First-principles data

Calculations on initially bare amorphous InGaZnO4, after adsorbing 3.4 HCl per nm² (1.16 nm² cell) with r²SCAN+rVV10 (remark: a rebuilt layer, which a real surface needn't reach; one patch of a glass that a learned potential made) yield a q_Zn from Bader analysis before modification, averaged over surface Zn that will bond to 1 added Cl of 1.28 e, an average Bader charge on surface Zn atoms with 1 added Cl, after surface modification of 1.27 e, a mean Zn–O back-bond length before modification, for back bonds that stay intact, surface Zn bonded to 1 of the added Cl of 1.917 Å and an avg. Zn-O back bond length, modified surface, intact bonds, surface Zn with 1 added Cl of 1.952 Å. With ωB97M-V/C-PCM//B3LYP-D4, we obtain for Si–O bond cleavage in water of the SiON model cluster Si(NH2)(OH)2–OSiH3 by OH⁻ accompanied by N(CH3)4⁺ (3 further explicit waters, etchant at 1 mol/L, its parts already together, an alternative to the lowest path found, associative path) (remark: this method missed its lab check) a Δ‡G at 25 °C (greatest increase from the reactants or any preceding local minimum) of 71.5 kJ mol⁻¹. With HISS, we obtain for oxygen vacancy near the a-HfO2/a-Al2O3 interface (4.1 Å into the amorphous Al2O3 from interface 1, at a site bonded to 3 Al) (remark: one site in one model; a nearby site is lower; a lower state of another sort isn't counted; a lower structure may be missing; the same calculation in HSE06 missed its lab check) a Fermi level above the amorphous HfO2 VBM at which charge states +2 and 0 have equal formation energy of 4.64 eV. Calculations on interstitial Si in diamond cubic Si in Fd-3m (net spin 1 μB at charge +1 and 0 μB at charge 0, in a metastable form at charge 0) with DD-r²SCAN (remark: one charge is never the lowest (negative U); one vibration describes it poorly; from an extrapolated curve; such barriers missed their lab check, and real ones can be far lower) yield an electron capture barrier E_b (classical, CCD, initial charge state q = +1) of 0.21 eV and a hole capture barrier E_b (classical, CCD, initial charge state q = 0) of 0.04 eV. With ωB97M-V/C-PCM//B3LYP-D4, we obtain for the reaction of H3PO4 with Si(OSiH3)(OH)2–OSiH3 (model compound for SiO2) that cleaves the Si–O linkage in aqueous solution (3 further explicit waters, etchant at 1 mol/L, associative path) (remark: this method missed its lab check) a Gibbs energy of activation for TS1 measured from the separated reactants (Si-O formation and H transfer, 25 °C) of 46.2 kJ mol⁻¹ and a G(first intermediate, adduct) − G(separated reactants) at 25 °C of 40.3 kJ mol⁻¹. With PBEsol, we obtain for WC in P-6m2 (WC-type structure, in shear on (11-20) along [0001], other stresses relaxed) (remark: the same calculation in r2SCAN missed its lab check) an ideal shear strength τ_max (first peak of true stress vs. strain) of 42.6 GPa. Calculations on an O atom (bonded to 2 In and 1 Ga at 1.97 to 2.17 Å) in amorphous ternary oxide containing indium and gallium in a mole ratio of 3 to 1 (defect-free, quenched sample 7) with r²SCAN with semicore states (remark: such values missed their lab check; a learned potential made the glass) yield a ¹⁷O quadrupolar coupling constant C_Q of 4.62 MHz. With LDA, we obtain for wurtzite GaN with Ca on 4.17% of the cation sites and Sn on 4.17% of the cation sites (stress-free, one quasi-random Ga44Ca2Sn2N48 cell) (remark: not checked against measurements) a static dielectric constant in the c-plane, strain-clamped of 10.08 and a c-axis static dielectric constant, strain-clamped of 11.19. Calculations on the reaction O-Fe(iPr-amd)* + H2O → O-Fe(OH)* + HiPr-amd (co-reactant's ligand exchange; following O-H* + Fe(iPr-amd)2 → O-Fe(iPr-amd)* + HiPr-amd; the grafted Fe is bonded to one O and one OH of the surface; iPr-amd = N,N'-diisopropylacetamidinato) on α-cristobalite SiO2(101) with 4.9 single silanols per nm² (1.63 nm² cell) with r²SCAN+rVV10 (remark: this method missed its lab check on barriers; a higher saddle may lie on the way; a lower path may exist) yield a transition-state energy relative to the adsorbed state of 0.57 eV, a transition-state energy relative to the separated reactants of -0.23 eV, a ΔE‡_rev (adsorbed products) of 0.93 eV and an overall activation energy, largest rise from any state to a later one, with desorption included of 1.83 eV. With rev-vdW-DF2, we obtain for the band of the antisymmetric C-H stretch of CH3 bonded to N (the lower in wavenumber of 2 such; 2 modes per cell) at the reacting site after the step SiMe3(NMe2) → SiMe3* + NMe2* on Ru(0001), with a quarter layer of O in hcp hollows (2×2) (1.0 nm² cell) (remark: such values missed their lab check in r2SCAN+rVV10; the product may have lower forms) an intensity-weighted ⟨ν̃_harm⟩ of 2949 1/cm. Calculations on the reaction TiCl4 → TiCl3* + Cl* (dissociative adsorption) on adsorbate-free monoclinic WO3(001) (1.08 nm² cell) with ωB97M-V//r²SCAN+rVV10 (remark: r2SCAN+rVV10 missed its lab check on barriers) yield a transition-state energy relative to the adsorbed state of 0.47 eV, a transition-state energy relative to the separated reactants of -0.57 eV, a backward reaction barrier of 0.15 eV and an overall activation energy, largest rise from any state to a later one of 0.47 eV. With HSE06 on r²SCAN geometries, we obtain for an O atom (bonded to 1 In and 2 Ga; 3.98 Å from the defect) at interstitial H (charge +1; as a hydroxyl; nearest metals In at 2.4 Å, Ga at 2.4 Å, Ga at 2.5 Å, In at 2.6 Å and In at 3.8 Å) in amorphous ternary oxide containing indium and gallium in a mole ratio of 1 to 1 (remark: such values missed their lab check; a learned potential made the glass) a ¹⁷O quadrupolar coupling constant C_Q of 5.42 MHz.